Computed values

At the rMS-RPBEl level, the (11-20) surface of LaIrNi2 (space group R3m) (6.3 Å thick film) shows a DOS near EF (about ±0.2 eV) of 0.933 states/eV per atom. According to optPBE-vdW, the (001) surface of Sc4FeTe (space group C2/c) (10.1 Å thick film) has a DOS near EF (about ±0.2 eV) of 1.069 states/eV per atom.